First-principles data

| Formula | Space group | Case | Theory | Remark | Result |
|---|---|---|---|---|---|
| hexagonal CSi | P6_3mc | Ti_Si at a triple Shockley stacking fault (3SSF) of type (5,3) on (0001), 4H stacking, Zhdanov indices ordered towards the Si face, total charge 0 e | HSE06 on r²SCAN geometries (VASP) | not checked against measurements | stacking-fault segregation energy (site closest to the fault plane, bulk k-site reference, negative if favorable) 0.078 eV; segregation energy at the most favorable site near the fault (relative to the bulk cubic site, negative if bound) 0.008 eV |
| cubic Ru | Fm-3m | osmium on a ruthenium site at a coherent twin boundary (CTB) on (111) | DFT-r2SCAN | not checked against measurements | segregation energy at the site closest to the fault plane (negative = bound) -0.020 eV |
| cubic NTi | Fm-3m | C_N at the (111) CTB with a cation twin plane | DFT-r2SCAN | not checked against measurements; the reference site may not be converged | segregation energy at the site closest to the fault plane (negative = bound) 0.082 eV; segregation energy at the lowest-energy site near the fault (negative = bound) -0.021 eV; change in fault energy per 1% of sites, estimated for a dilute random solid solution 3.9 mJ/m² |
| Zn in place of one Ir atom 0.6 Å below the Si-terminated IrSi(011) surface | - | axes b < a < c | rev-vdW-DF2 | this method missed its lab check on pure metals; reference state: a whole plane shifted sideways, so it may depend on the slab's size | energy change on moving the impurity to this site from an equivalent site 3.5 Å below the surface -0.25 eV |
| AlN | P63mc | Fe on Al's site at the inversion domain boundary of the type IDB* on (10-10), charge 0 | PBEsol on r²SCAN geometries | not checked against measurements | segregation energy at the site closest to the fault plane (negative = bound) -0.030 eV |
| cubic TeZn | F-43m | arsenic replacing tellurium at the intrinsic stacking fault on the (111) plane, q = -1 | HSE06 on r²SCAN geometries | not checked against measurements | dopant segregation energy at the site closest to the fault plane, taken from the side of the polar fault with the lower dopant energy, negative values meaning segregation is favored 0.036 eV; dopant segregation energy at the most favorable site near the fault, taken from the side of the polar fault with the lower dopant energy, negative values meaning segregation is favored 0.021 eV |
| cubic Al3Sc | Pm-3m | manganese on an aluminum site at an antiphase domain boundary lying on (111), 1/2[1-10] translation across the fault plane | PBEsol on r²SCAN geometries | not checked against measurements | segregation energy at the site closest to the fault plane (negative = bound) 0.083 eV; segregation energy at the lowest-energy site near the fault (negative = bound) -0.395 eV |
| cubic BP | F-43m | magnesium on a boron site at a coherent twin boundary (CTB) on (111), rotational twin, charge state -1 | PBEsol on rescaled r²SCAN geometries (VASP) | not checked against measurements; uncertain by about 0.005 eV from the potential step across the fault | dopant segregation energy at the site closest to the fault plane, taken from the side of the polar fault with the lower dopant energy, negative values meaning segregation is favored -0.086 eV; dopant segregation energy at the most favorable site near the fault, taken from the side of the polar fault with the lower dopant energy, negative values meaning segregation is favored -0.193 eV |
| Zr | P63/mmc | Y on Zr's site at the I2 stacking fault on (0001) | RPBE on r²SCAN geometries | not checked against measurements | segregation energy at the site closest to the fault plane (negative = bound) 0.057 eV; segregation energy at the lowest-energy site near the fault (negative = bound) 0.031 eV |
| oxygen incorporated at one Al lattice site 2.9 Å beneath the NiAl(100) surface (Al-terminated) | - | O moves off-site on relaxation | RPBE on rescaled rev-vdW-DF2 geometries | the same calculation in rev-vdW-DF2 missed its lab check on pure metals; run without spin, though it may be magnetic; metastable, as a structure with a displaced host atom lies lower | energy change on moving the impurity to this site from an equivalent site 5.7 Å below the surface -1.30 eV |
| Mo(100) with one Mo atom 1.4 Å below the surface replaced by Mg | - | - | RPBE on rescaled rev-vdW-DF2 geometries | the same calculation in rev-vdW-DF2 missed its lab check on pure metals; reference state: run without spin, though it may be magnetic | energy change on moving the impurity to this site from an equivalent site 4.6 Å below the surface -0.19 eV |
| RuAl | Pm-3m | Ru on Al's site at the top of the slip by [001] on (110) | PBEsol on r²SCAN geometries | not checked against measurements; the reference site may not be converged; the straight path's top, though a path that relaxes sideways is lower | segregation energy at the site closest to the fault plane (negative = bound) 0.745 eV; segregation energy at the lowest-energy site near the fault (negative = bound) 0.013 eV |
| tetragonal Si2W | I4/mmm | Zr replacing W at a stacking fault with (110) fault plane, 1/4[1-11] translation across the fault plane | DFT-r2SCAN | not checked against measurements | segregation energy at the site closest to the fault plane (negative = bound) -0.265 eV; segregation energy at the lowest-energy site near the fault (negative = bound) -0.303 eV |
| cubic Ir | Fm-3m | calcium replacing iridium at the intrinsic stacking fault on the (111) plane | PBEsol on r²SCAN geometries | not checked against measurements | segregation energy at the site closest to the fault plane (negative = bound) -0.406 eV |
| single C-for-Si substitution 0.6 Å under the mixed Co–Si termination of CoSi(100) | - | C moves off-site on relaxation | rev-vdW-DF2 | this method missed its lab check on pure metals | energy change on moving the impurity to this site from an equivalent site 4.4 Å below the surface -0.73 eV |
| cubic Au | Fm-3m | Ru substituting for Au at the unstable stacking fault for 1/6[11-2] slip on (111) | PBEsol on r²SCAN geometries | not checked against measurements; this method finds another magnetic state | segregation energy at the site closest to the fault plane (negative = bound) 0.178 eV; segregation energy at the lowest-energy site near the fault (negative = bound) 0.014 eV |
| Ge | Fd-3m | In on Ge's site at the coherent twin boundary on (111), charge -1 | PBEsol on rescaled r²SCAN geometries (VASP) | not checked against measurements | segregation energy at the site closest to the fault plane (negative = bound) -0.016 eV |
| MoSi2 | I4/mmm | Si vacancy at the stacking fault on (110), with a shift of 1/4[1-11] | DFT-r2SCAN | not checked against measurements | segregation energy at the site closest to the fault plane (negative = bound) -0.670 eV |
| GaN | P63mc | Fe on Ga's site at the prismatic stacking fault on (11-20), with a shift of 1/2[1-101], charge 0 | DFT-r2SCAN | not checked against measurements | segregation energy at the site closest to the fault plane (negative = bound) -0.126 eV |
| cubic AsIn | F-43m | magnesium on an indium site at an antiphase domain boundary lying on (110), after in-plane rigid-body translation from the ideal configuration, in the -1 charge state | DFT-r2SCAN | not checked against measurements | segregation energy at the site closest to the fault plane (negative = bound) 0.447 eV; segregation energy at the lowest-energy site near the fault (negative = bound) -0.047 eV |
| GaAs | F-43m | N on As's site at the intrinsic stacking fault on (111), charge 0 | HSE06 on r²SCAN geometries (VASP) | not checked against measurements | segregation energy at the site closest to the fault plane (negative = bound) 0.018 eV; segregation energy at the lowest-energy site near the fault (negative = bound) 0.009 eV |
| InN | P63mc | Tl on In's site at the I1 stacking fault on (0001), charge 0 | PBEsol on r²SCAN geometries | not checked against measurements | segregation energy at the site closest to the fault plane (negative = bound) -0.014 eV; segregation energy at the lowest-energy site near the fault (negative = bound) -0.023 eV |
| cubic InP | F-43m | titanium on an indium site at an antiphase domain boundary lying on (110), after in-plane rigid-body translation from the ideal configuration, in the +1 charge state | DFT-r2SCAN | not checked against measurements; the reference site may not be converged | segregation energy at the site closest to the fault plane (negative = bound) 0.656 eV; segregation energy at the lowest-energy site near the fault (negative = bound) -0.005 eV |
| Si | Fd-3m | Se on Si's site at the extrinsic stacking fault on (111), charge 0 | PBEsol on rescaled r²SCAN geometries (VASP) | not checked against measurements | segregation energy at the site closest to the fault plane (negative = bound) -0.058 eV; segregation energy at the lowest-energy site near the fault (negative = bound) -0.089 eV |
| W | Im-3m | Sc on W's site at the top of the slip by 1/2[11-1] on (112) | DFT-r2SCAN | not checked against measurements | segregation energy at the site closest to the fault plane (negative = bound) -0.341 eV |
| TiSi2 | Fddd | Mg on Ti's site at the stacking fault on (001), with a shift of 1/4[110], axes b < a < c | PBEsol on r²SCAN geometries | not checked against measurements | segregation energy at the site closest to the fault plane (negative = bound) -0.169 eV |
| cubic AlRh | Pm-3m | iron on an aluminum site at an antiphase domain boundary lying on (110), displacement vector 1/2[1-11], after lateral displacement from the ideal structure | PBEsol on r²SCAN geometries | not checked against measurements | segregation energy at the site closest to the fault plane (negative = bound) 0.068 eV |
| cubic Cu | Fm-3m | Hf substituting for Cu at the unstable stacking fault for 1/2[1-10] slip on (110) | RPBE on r²SCAN geometries | not checked against measurements; the reference site may not be converged | segregation energy at the site closest to the fault plane (negative = bound) -0.185 eV; segregation energy at the lowest-energy site near the fault (negative = bound) -0.223 eV |
| hexagonal Hf | P6_3/mmc | lanthanum on a hafnium site at an I2-type (0001) stacking fault | RPBE on r²SCAN geometries | not checked against measurements | segregation energy at the site closest to the fault plane (negative = bound) -0.284 eV |
| cubic Rh | Fm-3m | niobium replacing rhodium at the intrinsic stacking fault on the (111) plane | DFT-r2SCAN | not checked against measurements | segregation energy at the site closest to the fault plane (negative = bound) -0.191 eV |
| Nb_Ni in NiSi2(111) (Si-terminated, site depth 0.7 Å) | - | - | BEEF-vdW on rescaled rev-vdW-DF2 geometries | the same calculation in rev-vdW-DF2 missed its lab check on pure metals; reference state: a whole plane shifted sideways, so it may depend on the slab's size | energy change on moving the impurity to this site from an equivalent site 3.8 Å below the surface -0.86 eV |
| cubic AlAs | F-43m | selenium replacing arsenic at the intrinsic stacking fault on the (111) plane, q = +1 | HSE06 on r²SCAN geometries | not checked against measurements | dopant segregation energy at the site closest to the fault plane, taken from the side of the polar fault with the lower dopant energy, negative values meaning segregation is favored 0.026 eV; dopant segregation energy at the most favorable site near the fault, taken from the side of the polar fault with the lower dopant energy, negative values meaning segregation is favored 0.001 eV |